Compound	Space group	System	experiment	Functional	Work function [eV]
(120) AgKSe2 surface	#47	-	-	r2SCAN+rVV10	3.85
(110) ZnNi5Fe4 surface	#47	-	-	r2SCAN	4.85
(0001) SnTi2 surface	#194	-	-	r2SCAN	3.51
(11-2) Ti4N surface	#12	-	-	r2SCAN	4.02
(01-2) Al12Fe7 surface	#2	-	-	r2SCAN	4.30
(010) CrB-type TaB surface	-	same facet, different termination	TaB (Cmcm): work function 2.9 eV	PBEsol	4.31
(100) Ir2La6O surface	#14	-	-	r2SCAN	2.66
Ti2Mn3Ge	P63/mmc	(10-12) surface	-	r2SCAN	3.85